Computed values

BN (F-43m), C on N's site next to a vacancy of N, charge -1, spin 1/2, about Cs symmetry, nucleus: B with 4 N at 1.55 to 1.57 Å, 4.5 Å from the atom with the most spin by r²SCAN on HSE06 geometries => ¹¹B quadrupolar coupling constant C_Q -0.25 MHz, ∫(ρ↑ − ρ↓) dV over the atom's Voronoi cell 0.005 electrons